Relaxed structures from a DFT study of Cu substituting for Al at the coincidence interface of Al3Sc(111) with N-terminated wurtzite AlN(000-1)

They can include metastable forms and reference structures, such as a clean host or a free molecule. Learned potentials proposed many of the starting structures, and made any amorphous part.

A periodic cell (Al132CuN52Sc27), relaxed in r2SCAN with the first 42 atoms held:
212
Lattice="11.5584 0 0 -5.7792 10.0099 0 0.4357 -1.8215 26.6868" pbc="T T T"
Al 9.463 2.091 21.524
N 1.896 -0.734 21.646
N 5.02 0.044 21.645
N 8.093 0.797 21.587
N -0.288 1.554 21.588
N 5.932 3.157 21.632
N -2.54 3.924 21.591
N 0.586 4.606 21.641
N 3.678 5.422 21.628
N -1.651 6.96 21.646
N 4.521 8.515 21.634
N 2.839 2.342 21.706
N 6.767 6.238 21.708
N 1.432 7.695 21.701
Al 0.093 -0.245 22.242
Al 3.24 0.523 22.241
Al 6.345 1.363 22.238
Al 4.173 3.673 22.249
Al -1.172 5.153 22.244
Al 1.919 5.875 22.246
Al 4.947 6.727 22.242
Al -3.413 7.491 22.241
Al -0.34 8.261 22.237
Al 8.54 -0.987 22.253
Al 1.031 2.829 22.266
Al 7.252 4.425 22.26
Al 2.216 -0.417 24.783
Al 5.123 -0.433 24.786
Al 5.075 4.538 24.823
Al 2.209 4.629 24.821
Al -2.12 7.066 24.789
Al 3.72 7.064 24.816
Al 8.05 -0.421 24.884
Al 10.939 -0.405 24.853
Al 6.552 2.018 24.858
Al 0.74 2.106 24.886
Sc 3.612 2.074 24.883
Al 7.989 4.525 24.888
Al -0.712 4.599 24.859
Sc 6.587 7.032 24.88
Sc 0.801 7.121 24.885
Sc 9.444 2.069 24.973
Al 3.251 2.22 0.54
Al 4.688 4.715 0.525
Al 1.787 4.753 0.543
Al 0.343 7.24 0.525
Al 6.121 7.212 0.543
Al -3.974 9.743 0.538
Al -1.1 9.735 0.539
Al 1.827 9.733 0.54
Al 4.704 9.741 0.523
Sc 6.144 2.193 0.582
Al 9.046 2.218 0.578
Sc 0.381 2.252 0.582
Al 7.562 4.714 0.58
Al -1.095 4.75 0.579
Sc -2.567 7.242 0.582
Sc 3.246 7.233 0.581
Al 0.372 0.565 2.927
Sc 3.257 0.563 2.919
Al 6.151 0.555 2.928
Sc 9.044 0.553 2.921
Al 1.814 3.07 2.926
Al 4.704 3.055 2.931
Al -2.53 5.564 2.948
Sc 0.371 5.577 2.923
Al 3.254 5.569 2.932
Sc 6.134 5.561 2.923
Al -3.976 8.067 2.921
Al -1.082 8.072 2.928
Al 1.817 8.07 2.93
Al 4.699 8.062 2.929
Al -1.074 3.068 2.95
Al 7.593 3.056 2.951
Al 1.818 1.404 5.291
Al 4.721 1.395 5.304
Al 7.614 1.383 5.309
Al 10.49 1.391 5.308
Al 0.384 3.913 5.307
Sc 3.268 3.903 5.285
Al 6.155 3.903 5.317
Sc 9.048 3.901 5.345
Al -1.051 6.399 5.305
Al 1.829 6.408 5.311
Al 4.713 6.4 5.316
Al 7.581 6.394 5.295
Al -2.511 8.905 5.283
Sc 0.383 8.903 5.287
Al 3.27 8.903 5.31
Sc 6.157 8.899 5.282
Sc -2.55 7.214 7.614
Al 4.647 -0.277 7.69
Al 7.587 -0.3 7.694
Al 1.856 -0.229 7.651
Al 10.502 -0.24 7.663
Al 3.309 2.182 7.659
Sc 6.221 2.196 7.687
Al 9.064 2.22 7.707
Sc 0.385 2.284 7.676
Al -1.063 4.744 7.728
Al 1.871 4.717 7.695
Al 4.748 4.712 7.688
Al 7.611 4.748 7.729
Al 0.364 7.219 7.687
Sc 3.284 7.238 7.715
Al 6.174 7.283 7.696
Cu -1.036 8.094 9.639
Al 0.557 0.665 9.925
Al 4.78 2.867 9.945
Al 2.095 2.983 10.015
Al 4.753 8.177 10.037
Al 5.918 0.276 10.065
Sc 8.974 0.571 10.081
Al 7.625 3.099 10.133
Sc 0.469 5.433 10.11
Al 3.377 5.53 10.056
Sc 6.248 5.696 10.122
Al -2.41 5.766 10.123
Al 1.717 8.023 10.072
Al -3.752 8.369 10.075
Al -1.068 3.065 10.168
Sc 3.21 0.635 11.98
Sc -0.336 8.079 12.172
Sc 0.093 -0.558 12.305
Al 6.348 1.569 12.326
Al 0.822 2.726 12.327
Sc 3.845 3.849 12.302
Al 9.295 2.224 12.434
Al -1.309 5.006 12.441
Al 1.952 6.186 12.415
Al 4.772 6.659 12.425
Al -3.328 7.243 12.392
Al 2.947 8.896 12.422
Al 7.412 4.433 12.45
N 3.216 0.542 14.157
N 6.346 1.335 14.268
N 0.959 2.855 14.28
N -3.476 7.445 14.318
N -0.338 8.244 14.288
N 0.108 -0.24 14.376
N 9.431 2.072 14.357
N 4.082 3.64 14.363
N 7.212 4.404 14.374
N -1.214 5.15 14.371
N 1.878 5.946 14.356
N 4.986 6.7 14.376
N 2.763 9.028 14.368
Al 1.914 -0.742 14.816
Al 4.99 0.038 14.767
Al 2.758 2.317 14.795
Al 5.865 3.126 14.843
Al 0.561 4.653 14.849
Al -1.669 6.96 14.833
Al 8.102 0.801 14.867
Al -0.353 1.556 14.861
Al -2.562 3.873 14.876
Al 3.648 5.437 14.896
Al 6.75 6.193 14.874
Al 1.425 7.745 14.856
Al 4.537 8.492 14.884
N 1.912 -0.74 16.73
N 4.992 0.043 16.7
N 2.77 2.321 16.712
N 5.884 3.115 16.75
N -1.669 6.967 16.744
N 8.107 0.811 16.795
N -0.343 1.577 16.79
N -2.557 3.874 16.805
N 0.568 4.642 16.756
N 3.658 5.425 16.791
N 6.773 6.203 16.771
N 1.429 7.732 16.759
N 4.545 8.497 16.781
Al 8.543 -1.011 17.291
Al 0.124 -0.243 17.262
Al 3.226 0.546 17.282
Al 6.308 1.323 17.276
Al 9.444 2.086 17.336
Al 1.02 2.855 17.284
Al 4.099 3.615 17.273
Al 7.206 4.409 17.286
Al -1.205 5.177 17.275
Al 1.88 5.94 17.303
Al 4.998 6.704 17.312
Al -3.442 7.474 17.292
Al -0.342 8.258 17.276
N 8.535 -1.023 19.193
N 0.13 -0.253 19.17
N 3.227 0.548 19.193
N 6.306 1.325 19.176
N 1.05 2.851 19.186
N 4.117 3.622 19.187
N 7.209 4.433 19.19
N -1.193 5.19 19.179
N 1.886 5.932 19.205
N 5 6.711 19.212
N -3.438 7.475 19.202
N -0.332 8.258 19.192
N 9.454 2.087 19.332
Al 1.903 -0.745 19.741
Al 4.995 0.035 19.744
Al 8.036 0.737 19.682
Al -0.22 1.536 19.68
Al 5.895 3.134 19.737
Al -2.572 3.992 19.681
Al 0.575 4.638 19.745
Al 3.669 5.419 19.732
Al -1.655 6.976 19.74
Al 4.544 8.501 19.738
Al 2.82 2.343 19.771
Al 6.767 6.223 19.771
Al 1.429 7.707 19.766

A periodic cell (Al132CuN52Sc27), relaxed in r2SCAN with the first 42 atoms held:
212
Lattice="11.5584 0 0 -5.7792 10.0099 0 0.4357 -1.8215 26.6868" pbc="T T T"
Al 9.463 2.091 21.524
N 1.896 -0.734 21.646
N 5.02 0.044 21.645
N 8.093 0.797 21.587
N -0.288 1.554 21.588
N 5.932 3.157 21.632
N -2.54 3.924 21.591
N 0.586 4.606 21.641
N 3.678 5.422 21.628
N -1.651 6.96 21.646
N 4.521 8.515 21.634
N 2.839 2.342 21.706
N 6.767 6.238 21.708
N 1.432 7.695 21.701
Al 0.093 -0.245 22.242
Al 3.24 0.523 22.241
Al 6.345 1.363 22.238
Al 4.173 3.673 22.249
Al -1.172 5.153 22.244
Al 1.919 5.875 22.246
Al 4.947 6.727 22.242
Al -3.413 7.491 22.241
Al -0.34 8.261 22.237
Al 8.54 -0.987 22.253
Al 1.031 2.829 22.266
Al 7.252 4.425 22.26
Al 2.216 -0.417 24.783
Al 5.123 -0.433 24.786
Al 5.075 4.538 24.823
Al 2.209 4.629 24.821
Al -2.12 7.066 24.789
Al 3.72 7.064 24.816
Al 8.05 -0.421 24.884
Al 10.939 -0.405 24.853
Al 6.552 2.018 24.858
Al 0.74 2.106 24.886
Sc 3.612 2.074 24.883
Al 7.989 4.525 24.888
Al -0.712 4.599 24.859
Sc 6.587 7.032 24.88
Sc 0.801 7.121 24.885
Sc 9.444 2.069 24.973
Al 3.224 2.228 0.54
Al 4.663 4.724 0.525
Al 1.762 4.761 0.541
Al 0.317 7.247 0.524
Al 6.095 7.219 0.543
Al -1.126 9.742 0.538
Al 1.801 9.741 0.542
Al 4.68 9.749 0.524
Al -4 9.752 0.539
Sc 6.117 2.203 0.579
Al 9.02 2.227 0.58
Sc 0.355 2.261 0.584
Al 7.536 4.723 0.577
Al -1.119 4.76 0.58
Sc -2.593 7.25 0.584
Sc 3.22 7.241 0.58
Al 0.326 0.581 2.932
Sc 3.209 0.576 2.92
Al 6.105 0.569 2.921
Sc 9 0.567 2.923
Al 1.768 3.086 2.928
Al 4.655 3.072 2.928
Al 7.549 3.073 2.946
Sc 0.323 5.592 2.922
Al 3.206 5.585 2.931
Sc 6.088 5.579 2.924
Al -4.021 8.082 2.928
Al -1.131 8.086 2.928
Al 1.773 8.084 2.931
Al 4.654 8.079 2.931
Al -1.118 3.083 2.953
Al -2.575 5.581 2.952
Al 1.753 1.425 5.305
Al 4.646 1.418 5.283
Al 7.552 1.404 5.293
Al 10.423 1.413 5.319
Al 0.317 3.937 5.312
Sc 3.199 3.925 5.287
Al 6.086 3.935 5.305
Sc 8.979 3.92 5.346
Al -1.128 6.425 5.307
Al 1.756 6.426 5.312
Al 4.637 6.427 5.311
Al 7.52 6.421 5.309
Al -2.582 8.919 5.293
Sc 0.316 8.928 5.281
Al 3.202 8.928 5.317
Sc 6.087 8.923 5.287
Al 4.591 -0.244 7.65
Sc 6.125 2.228 7.612
Al 7.483 -0.263 7.696
Al 1.776 -0.19 7.664
Al 10.423 -0.211 7.692
Al 3.235 2.196 7.689
Al 8.959 2.248 7.728
Sc 0.307 2.322 7.69
Al 7.522 4.749 7.731
Al -1.135 4.774 7.709
Al 1.785 4.753 7.696
Al 4.668 4.751 7.688
Sc -2.63 7.236 7.678
Al 0.278 7.249 7.661
Sc 3.189 7.267 7.716
Al 6.078 7.304 7.697
Cu 4.604 3.104 9.632
Al 0.436 0.736 9.95
Al -1.322 8.197 9.928
Al 1.644 8.067 10.033
Al -4.096 8.368 10.013
Al 5.71 0.626 10.087
Sc 8.813 0.594 10.127
Al 2.121 3.019 10.073
Al -1.187 3.086 10.134
Al 7.3 3.067 10.123
Sc 0.333 5.522 10.079
Al 3.291 5.514 10.082
Sc 6.162 5.732 10.114
Al 4.621 8.206 10.061
Al -2.58 5.584 10.169
Sc 3.165 0.481 11.981
Sc 4.305 3.689 12.166
Sc 0.064 -0.56 12.315
Al 0.783 2.704 12.326
Al -3.244 7.377 12.312
Sc -0.013 8.407 12.292
Al 6.525 1.516 12.41
Al 7.431 4.385 12.442
Al -1.251 4.944 12.429
Al 1.92 6.155 12.41
Al 4.774 6.643 12.415
Al 2.947 8.853 12.439
Al 9.353 2.208 12.461
N 3.251 0.532 14.158
N 6.407 1.299 14.345
N 0.998 2.838 14.266
N 4.138 3.619 14.284
N -1.185 5.149 14.349
N 1.911 5.913 14.346
N -3.412 7.437 14.259
N 0.134 -0.259 14.387
N 9.472 2.06 14.389
N 7.257 4.406 14.37
N 5.013 6.683 14.355
N -0.298 8.248 14.353
N 2.808 9.008 14.399
Al 1.946 -0.754 14.801
Al 5.015 0.044 14.816
Al 2.803 2.322 14.762
Al 5.916 3.112 14.833
Al 0.592 4.634 14.842
Al 6.795 6.192 14.844
Al -1.625 6.955 14.836
Al 8.157 0.778 14.907
Al -0.312 1.542 14.869
Al -2.526 3.868 14.877
Al 3.682 5.393 14.86
Al 1.476 7.714 14.876
Al 4.571 8.469 14.897
N 1.94 -0.752 16.72
N 5.011 0.039 16.729
N 2.802 2.32 16.692
N 5.909 3.114 16.744
N 0.588 4.631 16.75
N 6.802 6.204 16.749
N -1.648 6.955 16.745
N 8.143 0.798 16.827
N -0.31 1.567 16.796
N -2.53 3.869 16.806
N 3.687 5.405 16.767
N 1.46 7.713 16.772
N 4.574 8.48 16.79
Al 8.572 -1.027 17.303
Al 0.151 -0.256 17.262
Al 3.243 0.543 17.283
Al 6.336 1.321 17.279
Al 9.475 2.081 17.342
Al 1.05 2.846 17.28
Al 4.126 3.606 17.275
Al 7.231 4.409 17.278
Al -1.182 5.169 17.279
Al 1.909 5.92 17.3
Al 5.024 6.687 17.303
Al -3.418 7.468 17.294
Al -0.318 8.247 17.276
N 8.551 -1.032 19.201
N 0.144 -0.259 19.171
N 3.235 0.546 19.193
N 6.32 1.325 19.179
N 1.067 2.847 19.183
N 4.132 3.616 19.186
N 7.222 4.432 19.184
N -1.178 5.186 19.181
N 1.903 5.922 19.203
N 5.014 6.7 19.206
N -3.425 7.471 19.202
N -0.318 8.252 19.193
N 9.47 2.086 19.337
Al 1.914 -0.748 19.743
Al 5.007 0.033 19.74
Al 8.049 0.732 19.679
Al -0.208 1.532 19.681
Al 5.909 3.132 19.737
Al -2.56 3.99 19.681
Al 0.589 4.632 19.745
Al 3.683 5.413 19.734
Al -1.643 6.972 19.741
Al 4.558 8.493 19.737
Al 2.831 2.339 19.774
Al 6.779 6.219 19.772
Al 1.442 7.699 19.766

A periodic cell (Al132CuN52Sc27), relaxed in r2SCAN with the first 42 atoms held:
212
Lattice="11.5584 0 0 -5.7792 10.0099 0 0.4357 -1.8215 26.6868" pbc="T T T"
Al 9.463 2.091 21.524
N 1.896 -0.734 21.646
N 5.02 0.044 21.645
N 8.093 0.797 21.587
N -0.288 1.554 21.588
N 5.932 3.157 21.632
N -2.54 3.924 21.591
N 0.586 4.606 21.641
N 3.678 5.422 21.628
N -1.651 6.96 21.646
N 4.521 8.515 21.634
N 2.839 2.342 21.706
N 6.767 6.238 21.708
N 1.432 7.695 21.701
Al 0.093 -0.245 22.242
Al 3.24 0.523 22.241
Al 6.345 1.363 22.238
Al 4.173 3.673 22.249
Al -1.172 5.153 22.244
Al 1.919 5.875 22.246
Al 4.947 6.727 22.242
Al -3.413 7.491 22.241
Al -0.34 8.261 22.237
Al 8.54 -0.987 22.253
Al 1.031 2.829 22.266
Al 7.252 4.425 22.26
Al 2.216 -0.417 24.783
Al 5.123 -0.433 24.786
Al 5.075 4.538 24.823
Al 2.209 4.629 24.821
Al -2.12 7.066 24.789
Al 3.72 7.064 24.816
Al 8.05 -0.421 24.884
Al 10.939 -0.405 24.853
Al 6.552 2.018 24.858
Al 0.74 2.106 24.886
Sc 3.612 2.074 24.883
Al 7.989 4.525 24.888
Al -0.712 4.599 24.859
Sc 6.587 7.032 24.88
Sc 0.801 7.121 24.885
Sc 9.444 2.069 24.973
Al 3.231 2.203 0.538
Al 1.768 4.736 0.543
Al 4.67 4.698 0.524
Al 0.323 7.224 0.525
Al 6.102 7.194 0.541
Al -3.993 9.726 0.539
Al -1.119 9.716 0.539
Al 1.809 9.716 0.541
Al 4.686 9.723 0.524
Sc 0.362 2.234 0.58
Sc 6.125 2.176 0.58
Al 9.026 2.202 0.577
Al -1.114 4.735 0.581
Al 7.542 4.698 0.578
Sc -2.587 7.224 0.585
Sc 3.227 7.216 0.58
Al 0.338 0.532 2.928
Sc 3.224 0.529 2.919
Al 6.117 0.524 2.927
Sc 9.01 0.52 2.923
Al -1.109 3.038 2.947
Al 1.781 3.041 2.919
Al 4.669 3.024 2.926
Al 7.56 3.026 2.949
Sc 0.335 5.548 2.923
Al 3.219 5.54 2.93
Sc 6.102 5.531 2.922
Al -4.009 8.036 2.928
Al -1.119 8.039 2.932
Al 1.782 8.039 2.932
Al 4.667 8.032 2.929
Al -2.564 5.537 2.953
Al 7.563 1.339 5.306
Al 10.433 1.339 5.307
Al 1.773 1.352 5.282
Al 4.673 1.351 5.291
Al 0.334 3.876 5.294
Sc 3.216 3.857 5.279
Al 6.106 3.858 5.306
Sc 9 3.853 5.346
Al -1.111 6.358 5.317
Al 1.772 6.357 5.317
Al 4.661 6.356 5.31
Al 7.536 6.353 5.311
Al -2.565 8.854 5.305
Sc 0.334 8.857 5.286
Al 3.221 8.851 5.31
Sc 6.106 8.856 5.287
Al 3.24 2.135 7.646
Sc 0.331 2.227 7.615
Al 7.518 -0.354 7.696
Al 1.804 -0.258 7.693
Al 4.601 -0.33 7.66
Al 10.436 -0.297 7.689
Sc 6.154 2.15 7.673
Al 9.008 2.174 7.728
Al 1.809 4.647 7.694
Al -1.105 4.671 7.729
Al 4.688 4.662 7.66
Al 7.536 4.675 7.708
Sc -2.621 7.151 7.689
Al 0.295 7.169 7.688
Sc 3.214 7.173 7.712
Al 6.094 7.214 7.693
Cu 0.329 0.474 9.643
Al 4.665 2.807 9.918
Al -1.319 8.061 9.949
Al 5.902 0.321 10.013
Al 3.294 5.436 10.034
Sc 8.836 0.502 10.114
Al 1.933 2.687 10.076
Al -0.987 2.824 10.131
Sc 0.399 5.374 10.122
Al -2.537 5.477 10.139
Sc 6.156 5.575 10.081
Al 1.687 7.944 10.053
Al 4.679 8.138 10.073
Al -4.136 8.372 10.062
Al 7.555 3.013 10.161
Sc 3.322 0.533 11.98
Sc -0.024 -0.125 12.184
Al 6.348 1.533 12.329
Sc 3.84 3.824 12.292
Al -3.21 7.358 12.309
Sc 0.003 8.383 12.3
Al 9.365 2.245 12.448
Al 0.758 2.873 12.406
Al 7.44 4.461 12.428
Al 1.966 6.176 12.425
Al 4.813 6.639 12.411
Al 2.963 8.858 12.428
Al -1.265 4.988 12.451
N 3.242 0.567 14.158
N -3.416 7.476 14.244
N 0.123 -0.203 14.309
N 6.378 1.358 14.285
N 0.997 2.904 14.339
N 7.24 4.43 14.348
N 5.024 6.726 14.349
N 8.585 -0.971 14.377
N 9.445 2.095 14.379
N 4.11 3.653 14.354
N -1.196 5.186 14.375
N 1.906 5.96 14.376
N -0.296 8.279 14.361
Al 1.919 -0.718 14.767
Al 5.008 0.077 14.8
Al 2.783 2.339 14.811
Al 5.895 3.152 14.838
Al 6.796 6.226 14.837
Al -1.634 6.994 14.841
Al 8.132 0.816 14.875
Al -0.328 1.588 14.858
Al -2.542 3.9 14.876
Al 0.582 4.691 14.878
Al 3.682 5.454 14.884
Al 1.476 7.752 14.888
Al 4.589 8.52 14.862
N 1.924 -0.725 16.699
N 5.007 0.068 16.719
N 2.793 2.338 16.722
N 5.908 3.137 16.746
N 6.802 6.226 16.743
N -1.656 6.988 16.749
N 8.126 0.823 16.803
N -0.324 1.589 16.789
N -2.539 3.893 16.805
N 0.58 4.668 16.778
N 3.686 5.442 16.783
N 1.459 7.746 16.78
N 4.576 8.514 16.767
Al 8.574 -0.996 17.293
Al 0.145 -0.228 17.263
Al 3.236 0.558 17.282
Al 6.328 1.344 17.28
Al 9.461 2.101 17.332
Al 1.036 2.872 17.282
Al 4.122 3.632 17.275
Al 7.226 4.432 17.282
Al -1.194 5.197 17.284
Al 1.906 5.953 17.311
Al 5.025 6.722 17.301
Al -3.426 7.497 17.289
Al -0.322 8.276 17.275
N 8.552 -1.015 19.194
N 0.142 -0.244 19.17
N 3.232 0.554 19.193
N 6.317 1.337 19.179
N 1.059 2.86 19.186
N 4.129 3.631 19.187
N 7.218 4.447 19.187
N -1.186 5.201 19.185
N 1.901 5.939 19.211
N 5.014 6.72 19.204
N -3.43 7.487 19.199
N -0.32 8.267 19.192
N 9.464 2.096 19.331
Al 1.911 -0.736 19.745
Al 5.003 0.044 19.742
Al 8.046 0.744 19.68
Al -0.213 1.545 19.68
Al 5.905 3.144 19.738
Al -2.563 4 19.682
Al 0.584 4.646 19.744
Al 3.682 5.428 19.733
Al -1.647 6.986 19.74
Al 4.557 8.508 19.738
Al 2.827 2.351 19.77
Al 6.777 6.233 19.772
Al 1.441 7.715 19.765

A periodic cell (Al132CuN52Sc27), relaxed in r2SCAN with the first 42 atoms held:
212
Lattice="11.5584 0 0 -5.7792 10.0099 0 0.4357 -1.8215 26.6868" pbc="T T T"
Al 9.463 2.091 21.524
N 1.896 -0.734 21.646
N 5.02 0.044 21.645
N 8.093 0.797 21.587
N -0.288 1.554 21.588
N 5.932 3.157 21.632
N -2.54 3.924 21.591
N 0.586 4.606 21.641
N 3.678 5.422 21.628
N -1.651 6.96 21.646
N 4.521 8.515 21.634
N 2.839 2.342 21.706
N 6.767 6.238 21.708
N 1.432 7.695 21.701
Al 0.093 -0.245 22.242
Al 3.24 0.523 22.241
Al 6.345 1.363 22.238
Al 4.173 3.673 22.249
Al -1.172 5.153 22.244
Al 1.919 5.875 22.246
Al 4.947 6.727 22.242
Al -3.413 7.491 22.241
Al -0.34 8.261 22.237
Al 8.54 -0.987 22.253
Al 1.031 2.829 22.266
Al 7.252 4.425 22.26
Al 2.216 -0.417 24.783
Al 5.123 -0.433 24.786
Al 5.075 4.538 24.823
Al 2.209 4.629 24.821
Al -2.12 7.066 24.789
Al 3.72 7.064 24.816
Al 8.05 -0.421 24.884
Al 10.939 -0.405 24.853
Al 6.552 2.018 24.858
Al 0.74 2.106 24.886
Sc 3.612 2.074 24.883
Al 7.989 4.525 24.888
Al -0.712 4.599 24.859
Sc 6.587 7.032 24.88
Sc 0.801 7.121 24.885
Sc 9.444 2.069 24.973
Al 3.24 2.22 0.543
Al 4.678 4.716 0.528
Al 1.778 4.753 0.545
Al 0.333 7.242 0.528
Al 6.112 7.214 0.545
Al -3.984 9.745 0.541
Al -1.111 9.737 0.542
Al 1.817 9.735 0.543
Al 4.697 9.743 0.528
Sc 6.135 2.196 0.584
Al 9.035 2.22 0.582
Sc 0.37 2.254 0.585
Al 7.552 4.717 0.583
Al -1.105 4.752 0.583
Sc -2.577 7.243 0.587
Sc 3.236 7.235 0.581
Al 0.354 0.572 2.938
Sc 3.24 0.565 2.928
Al 6.134 0.562 2.932
Sc 9.026 0.556 2.927
Al 1.795 3.071 2.93
Al 4.688 3.059 2.934
Sc 0.351 5.581 2.925
Al 3.236 5.571 2.932
Sc 6.116 5.566 2.925
Al -3.992 8.072 2.932
Al -1.105 8.072 2.936
Al 1.799 8.073 2.93
Al 4.683 8.068 2.932
Al -1.09 3.071 2.962
Al 7.575 3.06 2.962
Al -2.548 5.569 2.963
Al 1.795 1.408 5.303
Al 4.7 1.404 5.305
Al 7.592 1.394 5.324
Al 10.466 1.403 5.323
Al 0.352 3.916 5.315
Sc 3.241 3.907 5.287
Al 6.134 3.903 5.317
Al -1.091 6.402 5.32
Al 1.799 6.407 5.309
Al 4.684 6.408 5.311
Al 7.563 6.4 5.316
Al -2.542 8.906 5.306
Sc 0.358 8.906 5.284
Al 3.243 8.908 5.312
Sc 6.127 8.911 5.298
Sc 9.022 3.902 5.382
Al 4.638 -0.269 7.662
Al 7.538 -0.298 7.687
Al 1.821 -0.203 7.686
Al 10.467 -0.217 7.69
Al 3.281 2.193 7.667
Sc 6.204 2.214 7.7
Sc 0.358 2.299 7.686
Al 1.84 4.718 7.687
Al 4.716 4.718 7.671
Al 7.576 4.74 7.736
Sc -2.591 7.213 7.682
Al 0.327 7.227 7.66
Sc 3.242 7.241 7.704
Al 6.124 7.291 7.694
Al 9.053 2.271 7.808
Al -1.106 4.725 7.769
Al 4.737 2.938 9.927
Al -1.234 8.108 9.909
Al 5.932 0.398 10.035
Al 0.385 0.747 9.968
Al 2.032 2.975 10.02
Al -4.05 8.353 10.033
Sc 8.886 0.512 10.072
Sc 0.446 5.481 10.055
Al 3.315 5.522 10.058
Sc 6.181 5.68 10.068
Al 1.721 8.025 10.052
Al 4.676 8.146 10.064
Al 7.699 3.083 10.232
Al -2.524 5.541 10.179
Cu -1.211 3.251 10.479
Sc 3.228 0.533 11.969
Sc 0.122 -0.61 12.329
Al 0.77 2.607 12.307
Sc 3.763 3.799 12.326
Al -3.105 7.399 12.313
Sc 0.003 8.434 12.308
Al 6.218 1.633 12.36
Al 9.628 1.804 12.375
Al 6.769 4.362 12.405
Al -0.995 5.393 12.383
Al 1.915 6.209 12.418
Al 4.755 6.583 12.419
Al 3 8.879 12.428
N 3.228 0.539 14.169
N 6.354 1.321 14.299
N 9.444 2.077 14.274
N 0.978 2.848 14.269
N 7.226 4.402 14.272
N -1.21 5.15 14.27
N -3.429 7.453 14.252
N 0.129 -0.263 14.402
N 4.067 3.63 14.392
N 1.886 5.935 14.367
N 5.005 6.692 14.366
N -0.305 8.267 14.372
N 2.792 9.025 14.384
Al 1.937 -0.75 14.817
Al 4.991 0.056 14.817
Al -0.331 1.547 14.841
Al 2.754 2.304 14.815
Al 5.864 3.118 14.825
Al -2.555 3.873 14.805
Al 0.571 4.634 14.834
Al 6.792 6.202 14.826
Al -1.642 6.972 14.818
Al 8.114 0.805 14.854
Al 3.656 5.428 14.898
Al 1.462 7.735 14.886
Al 4.559 8.479 14.896
N 1.928 -0.75 16.73
N 4.996 0.051 16.731
N 2.772 2.314 16.725
N 5.899 3.122 16.736
N -2.548 3.874 16.744
N 0.563 4.64 16.741
N 6.795 6.199 16.733
N -1.66 6.955 16.73
N 8.125 0.817 16.785
N -0.34 1.575 16.773
N 3.668 5.425 16.792
N 1.449 7.728 16.778
N 4.559 8.487 16.788
Al 8.56 -1.009 17.294
Al 0.134 -0.247 17.253
Al 3.229 0.543 17.299
Al 6.324 1.331 17.273
Al 9.454 2.091 17.325
Al 1.02 2.852 17.281
Al 4.109 3.613 17.267
Al 7.221 4.41 17.272
Al -1.204 5.171 17.27
Al 1.888 5.933 17.304
Al 5.016 6.696 17.305
Al -3.429 7.466 17.29
Al -0.331 8.254 17.269
N 8.543 -1.021 19.193
N 0.136 -0.252 19.164
N 3.229 0.546 19.202
N 6.315 1.328 19.173
N 1.051 2.851 19.182
N 4.125 3.619 19.183
N 7.219 4.433 19.176
N -1.193 5.185 19.171
N 1.89 5.926 19.205
N 5.011 6.706 19.206
N -3.433 7.471 19.198
N -0.328 8.254 19.188
N 9.459 2.092 19.322
Al 1.906 -0.747 19.743
Al 5.001 0.034 19.741
Al 8.041 0.738 19.682
Al -0.217 1.535 19.68
Al 5.901 3.134 19.736
Al -2.568 3.992 19.687
Al 0.577 4.635 19.746
Al 3.676 5.416 19.73
Al -1.651 6.974 19.74
Al 4.552 8.5 19.735
Al 2.823 2.343 19.772
Al 6.774 6.221 19.774
Al 1.434 7.705 19.764
